DFT results

Task: estimate the harmonic transition-state theory on optB88-vdW//rev-vdW-DF2 result for the reaction Ir(cyclo[CCHCHCHCH])(CH2CHCHCH2)* → Ir(CH2CHCHCH2)* + cyclo[CCHCHCHCH]* on Ir(211) (remark: the same calculation in rev-vdW-DF2 missed its lab check on barriers).
Answer: log10 of the forward rate constant in s⁻¹ (200 °C) -0.2, log10 of the forward rate constant in s⁻¹ (300 °C) 2.3, log10 of the forward rate constant in s⁻¹ (400 °C) 4.0 and log10 of the backward rate constant in s⁻¹ (300 °C, per site at unit coverages) 3.6

Q: What does harmonic transition-state theory on rev-vdW-DF2 give for the reaction RhCp(CO)2* → Rh(cyclo[CCHCHCHCH])(CO)2* + H* on Rh(111) (remark: this method missed its lab check on barriers; it probably has a faster way to split)?
A: The log10 of the forward rate constant in s⁻¹ (200 °C) is 8.7, the log10 of the forward rate constant in s⁻¹ (300 °C) is 9.4, the log10 of the forward rate constant in s⁻¹ (400 °C) is 9.8 and the log10 of the reaction probability per collision from the gas (300 °C) is 0.0.

Q: What does harmonic transition-state theory on rev-vdW-DF2 give for the reaction Ti(CH3CH(CH3)O)2(NH2)* → Ti(CH3CH(CH3)O)(NH2)* + CH3CH(CH3)O* on N/Ti-terminated TiN(100) (remark: this method missed its lab check on barriers)?
A: The log10 of the forward rate constant in s⁻¹ (200 °C) is -2.1, the log10 of the forward rate constant in s⁻¹ (300 °C) is 0.6, the log10 of the forward rate constant in s⁻¹ (400 °C) is 2.4 and the log10 of the backward rate constant in s⁻¹ (300 °C, per site at unit coverages) is 7.9.

Task: estimate the harmonic transition-state theory on RPBE//rev-vdW-DF2 result for Mo–F bond scission in MoF* to give Mo* and F* on C-modified Mo(110) (8.9 C adatoms per nm²) (A = 1.12 nm²) (remark: the surface itself rearranges; the layer rearranges into a higher form than its reference, and a lower one may exist; the layer has a lower arrangement that the search missed; the barrier may be too high, as the path starts above the reactants' lowest state; may include a further rebuilding of the surface; the barrier may be too low, as DFT didn't follow the whole path).
Answer: log10 of the forward rate constant in s⁻¹ (200 °C) 2.3, log10 of the forward rate constant in s⁻¹ (300 °C) 4.0 and log10 of the forward rate constant in s⁻¹ (400 °C) 5.3

Task: estimate the harmonic transition-state theory on optB88-vdW//rev-vdW-DF2 result for cyclo[CH2CH2CH2CH2CHCH]* → cyclo[CH2CH2CH2CHCHCH]* + H* on Ru/Si-terminated CsCl-type RuSi(110) (remark: the same calculation in rev-vdW-DF2 missed its lab check on barriers).
Answer: log10 of the forward rate constant in s⁻¹ (200 °C) 3.8, log10 of the forward rate constant in s⁻¹ (300 °C) 5.4, log10 of the forward rate constant in s⁻¹ (400 °C) 6.4, log10 of the backward rate constant in s⁻¹ (300 °C, per site at unit coverages) 7.7 and log10 of the reaction probability per collision from the gas (300 °C) -4.2

Task: estimate the harmonic transition-state theory on optB88-vdW//rev-vdW-DF2 result for Mo(NH2)I3* → MoI3* + NH2* on the Mo/N-terminated β-Mo2N(001) surface (remark: the same calculation in rev-vdW-DF2 missed its lab check on barriers; the program warned about an electronic state; close to its periodic image, so may depend on the cell's size; further bonds break past the saddle).
Answer: log10 of the forward rate constant in s⁻¹ (200 °C) 1.2, log10 of the forward rate constant in s⁻¹ (300 °C) 3.3 and log10 of the forward rate constant in s⁻¹ (400 °C) 4.8

Q: What does harmonic transition-state theory on r²SCAN+rVV10//rev-vdW-DF2 give for the surface reaction acac(ads) + O(ads) → CH3C(O)CHC(CH2)O(ads) + OH(ads) on Ru(10-11) (acac: acetylacetonate) (remark: the same calculation in rev-vdW-DF2 missed its lab check on barriers)?
A: The log10 of the forward rate constant in s⁻¹ (200 °C, per site at unit coverages) is 1.3, the log10 of the forward rate constant in s⁻¹ (300 °C, per site at unit coverages) is 3.4, the log10 of the forward rate constant in s⁻¹ (400 °C, per site at unit coverages) is 4.9 and the log10 of the backward rate constant in s⁻¹ (300 °C, per site at unit coverages) is 3.1.

Q: What does harmonic transition-state theory on RPBE//rev-vdW-DF2 give for MoOBr3(ads) → MoBr3(ads) + O(ads) on Si-terminated tetragonal MoSi2(112) (remark: the saddle has no imaginary mode on a rigid slab; the saddle is mainly another motion than the bond's breaking; further bonds break past the saddle)?
A: The log10 of the forward rate constant in s⁻¹ (200 °C) is 11.5, the log10 of the forward rate constant in s⁻¹ (300 °C) is 11.6, the log10 of the forward rate constant in s⁻¹ (400 °C) is 11.8 and the log10 of the backward rate constant in s⁻¹ (300 °C, per site at unit coverages) is 3.7.

Q: What does harmonic transition-state theory on RPBE//rev-vdW-DF2 give for NH3(a) + Br(a) → NH2(a) + HBr(a) on C54 TiSi2(111) (Si-terminated)?
A: The log10 of the forward rate constant in s⁻¹ (200 °C, per site at unit coverages) is 2.0, the log10 of the forward rate constant in s⁻¹ (300 °C, per site at unit coverages) is 3.8, the log10 of the forward rate constant in s⁻¹ (400 °C, per site at unit coverages) is 5.1 and the log10 of the backward rate constant in s⁻¹ (300 °C, per site at unit coverages) is 8.9.

Task: estimate the harmonic transition-state theory on rev-vdW-DF2 result for the surface reaction SiCl3* → SiCl2* + Cl* on the Si-terminated MnP-type RhSi(011) surface (axes b < a < c) (remark: this method missed its lab check on barriers; no saddle, as the path falls straight to the products).
Answer: log10 of the forward rate constant in s⁻¹ (200 °C) 13.0, log10 of the forward rate constant in s⁻¹ (300 °C) 13.1, log10 of the forward rate constant in s⁻¹ (400 °C) 13.1 and log10 of the backward rate constant in s⁻¹ (300 °C, per site at unit coverages) 7.0

Q: What does harmonic transition-state theory on r²SCAN+rVV10//rev-vdW-DF2 give for the reaction Ta(NH3)Cl4* → Ta(NH3)Cl3* + Cl* on N-terminated ε-TaN(10-11) (remark: the same calculation in rev-vdW-DF2 missed its lab check on barriers; the saddle is mainly another motion than the bond's breaking)?
A: The log10 of the forward rate constant in s⁻¹ (200 °C) is 11.9, the log10 of the forward rate constant in s⁻¹ (300 °C) is 12.1, the log10 of the forward rate constant in s⁻¹ (400 °C) is 12.2 and the log10 of the backward rate constant in s⁻¹ (300 °C, per site at unit coverages) is 1.0.

Task: estimate the harmonic transition-state theory on RPBE//rev-vdW-DF2 result for the reaction NbCl5* + Si* → NbCl4* + SiCl* on Si-terminated NbSi2(10-12) (remark: the saddle has no imaginary mode on a rigid slab).
Answer: log10 of the forward rate constant in s⁻¹ (200 °C, per site at unit coverages) -2.7, log10 of the forward rate constant in s⁻¹ (300 °C, per site at unit coverages) -0.1, log10 of the forward rate constant in s⁻¹ (400 °C, per site at unit coverages) 1.7 and log10 of the backward rate constant in s⁻¹ (300 °C, per site at unit coverages) -6.9

Q: What does harmonic transition-state theory on RPBE//rev-vdW-DF2 give for the surface reaction SiI2CH2CHCH2* → SiICH2CHCH2* + I* on the Ni-terminated δ-Ni2Si(100) surface (axes b < a < c)?
A: The log10 of the forward rate constant in s⁻¹ (200 °C) is 12.1, the log10 of the forward rate constant in s⁻¹ (300 °C) is 12.1, the log10 of the forward rate constant in s⁻¹ (400 °C) is 12.1 and the log10 of the backward rate constant in s⁻¹ (300 °C, per site at unit coverages) is 9.2.

Q: What does harmonic transition-state theory on rev-vdW-DF2 give for CH2CCHC* → CH2CCC* + H* on Ni/Si-terminated NiSi(111) (remark: this method missed its lab check on barriers)?
A: The log10 of the forward rate constant in s⁻¹ (200 °C) is -1.3, the log10 of the forward rate constant in s⁻¹ (300 °C) is 1.3, the log10 of the forward rate constant in s⁻¹ (400 °C) is 3.1 and the log10 of the backward rate constant in s⁻¹ (300 °C, per site at unit coverages) is -1.2.

Q: What does harmonic transition-state theory on RPBE//rev-vdW-DF2 give for the dissociation of adsorbed CHNH2 into adsorbed NH2 and CH on the Al-terminated Al3Ta(110) surface?
A: The log10 of the forward rate constant in s⁻¹ (200 °C) is 7.5, the log10 of the forward rate constant in s⁻¹ (300 °C) is 8.6, the log10 of the forward rate constant in s⁻¹ (400 °C) is 9.4 and the log10 of the backward rate constant in s⁻¹ (300 °C, per site at unit coverages) is -2.0.

Q: What does harmonic transition-state theory on RPBE//rev-vdW-DF2 give for the surface reaction CH2C(CH)CH2_ads → CH2CCH2_ads + CH_ads on tetragonal WSi2(112), Si termination (remark: the barrier may be too low, as DFT didn't follow the whole path)?
A: The log10 of the forward rate constant in s⁻¹ (200 °C) is -2.6, the log10 of the forward rate constant in s⁻¹ (300 °C) is 0.1 and the log10 of the forward rate constant in s⁻¹ (400 °C) is 2.0.

Task: estimate the harmonic transition-state theory on optB88-vdW//rev-vdW-DF2 result for CH2OH_ad → CHOH_ad + H_ad on PtSi (011) (Si-terminated, axes b < a < c) (remark: the same calculation in rev-vdW-DF2 missed its lab check on barriers; the barrier may be too low, as DFT didn't follow the whole path).
Answer: log10 of the forward rate constant in s⁻¹ (200 °C) -0.1, log10 of the forward rate constant in s⁻¹ (300 °C) 2.1, log10 of the forward rate constant in s⁻¹ (400 °C) 3.7 and log10 of the backward rate constant in s⁻¹ (300 °C, per site at unit coverages) 5.1

Q: What does harmonic transition-state theory on optB88-vdW//rev-vdW-DF2 give for the reaction RhCp(CO)* → Rh(Cp)* + CO* on Al/Rh-terminated RhAl(110) (remark: the same calculation in rev-vdW-DF2 missed its lab check on barriers)?
A: The log10 of the forward rate constant in s⁻¹ (200 °C) is 7.6, the log10 of the forward rate constant in s⁻¹ (300 °C) is 8.6, the log10 of the forward rate constant in s⁻¹ (400 °C) is 9.2 and the log10 of the backward rate constant in s⁻¹ (300 °C, per site at unit coverages) is 7.4.

Task: estimate the harmonic transition-state theory on optB88-vdW//rev-vdW-DF2 result for the reaction Al(N(CH3)2)* → Al* + N(CH3)2* on Al-terminated θ-CuAl2(001) (remark: the same calculation in rev-vdW-DF2 missed its lab check on barriers).
Answer: log10 of the forward rate constant in s⁻¹ (200 °C) 7.7, log10 of the forward rate constant in s⁻¹ (300 °C) 8.7, log10 of the forward rate constant in s⁻¹ (400 °C) 9.4 and log10 of the backward rate constant in s⁻¹ (300 °C, per site at unit coverages) 7.8